Simulation summary

Crystal & Symmetry & System & Theory & Result \\
\hline
MnTiCl6 & R-3 & - & PBEsol+SOC & max. atomic spin moment m$_s$ 4.370 μB; highest atom-resolved orbital moment m$_L$ in absolute value 0.002 μB \\
Bi5 O12 V2 & No. 12 & ferromagnetic order & PBEsol & max. atomic spin moment m$_s$ 0.379 μB \\